First-principles data

Compound  Case  Functional  Remark  Result
non-crystalline In–Ga–Zn oxide with [In]:[Ga]:[Zn] = 2:1:1  Zn atom (bonded to 4 O; 2.37 Å from the defect) at an O vacancy holding two H (charge +2; as one H on metal and a hydroxyl; the missing O was bonded to 3 In and 1 Zn; nearest metals Zn at 1.8 Å, In at 2.1 Å, In at 2.4 Å, In at 2.4 Å and Ga at 3.8 Å)  r2SCAN meta-GGA  such values missed their lab check; a learned potential made the glass  ⁶⁷Zn quadrupolar coupling constant C_Q -18.4 MHz; quadrupole asymmetry parameter η 0.43
amorphous form of InGaZnO4  Zn atom (bonded to 4 O at 1.89 to 1.99 Å), quenched structure 4, no defects  HSE06 on r2SCAN geometries  such values missed their lab check; a learned potential made the glass  ⁶⁷Zn quadrupolar coupling constant C_Q 22.7 MHz